Computed values

Compound; Space group; Functional; Resistivity–mean free path product along the worst axis [×10⁻¹⁶ Ω m²]
Ba2PtP3; P21/c, #14; r2SCAN+rVV10; 77.6